formula	case	method	remark	⁶⁷Zn NQCC (C_Q) [MHz]	EFG asymmetry parameter η
a-InGaZnO4 (cooling rate 270 K/ps)	Zn atom (bonded to 5 O at 1.93 to 2.50 Å), no defects, quench #2	r²SCAN	such values missed their lab check; a learned potential made the glass	25.1	0.18